{"formula": "Cd3Hg2SeTe4", "sg": "R3m, #160", "xc": "TM", "remark": "doubtful: it includes the strain energy of another functional's geometry", "formation energy [eV per atom]": -0.2}